Calculations on FeSi (Pm-3m) with rSCAN yield an average Fermi velocity of 1.371 10⁵ m/s. With LDA, we obtain for Al3ScN4 (No. 156) ((0001) plane strained biaxially by -1%) a volume of 11 Å3/atom. Calculations on NaH2N (No. 59) with r2SCAN yield an ε∞ (isotropic average) of 2.691 and a mean long-wavelength refractive index of 1.640. Calculations on Zn2NiSc3 (No. 123) with PBEsol+SOC yield a calculated energy gap of 0.0 eV. With LAK, we obtain for ZnNiPtTi (No. 119) (-1.5% [100] uniaxial strain) (remark: doubtful: the average over energy may be far from the value at the Fermi level itself, and can even change the other way) a DOS near EF (about ±0.2 eV) of 0.364 states/eV per atom. Calculations on Zn4SeSPo2 (No. 82) (+1% [110] uniaxial strain) with GAM yield a volume of 29 Å3/atom. With r2SCAN, we obtain for BiMg3I3 (No. 6) a hole effective mass (harmonic mean over directions) of 0.360 m_0, a Hill-averaged shear modulus GH of 6.09 GPa, a modulus of elasticity (Hill average) of 15.79 GPa, a Voigt-Reuss-Hill Poisson ratio ν_VRH of 0.296 and a vL (polycrystal) of 2.334 km s⁻¹. With HSE06, we obtain for In4PAsSb2 (No. 115) (remark: doubtful: the gap is so narrow that the bands may be inverted) a CBM effective mass of 0.02 m_0. With PET-MAD-S 1.6 (machine-learned potential), we obtain for Pb3Ge2Se2Te3 (No. 44) a lowest zone-center optical phonon frequency (negative if imaginary) of -107.2 cm⁻¹. Calculations on calcium metavanadate (CaV2O6) (No. 12) (+0.5% [001] uniaxial strain) with MACE-MPA-0 (machine-learned potential) (remark: doubtful: it relaxed to a cell whose proportions differ from the given one's by over 8%) yield an E_strained − E_unstrained of 0.057 meV per atom and a uniaxial stress (+ tensile, − compressive) of 0.205 GPa. With PBEsol, we obtain for Hg3ZnCa4As4 (No. 1) a formation energy per atom of -0.7 eV/atom. Calculations on Ni5PdPtFe (No. 123) with PBEsol yield a calculated energy gap of 0.0 eV.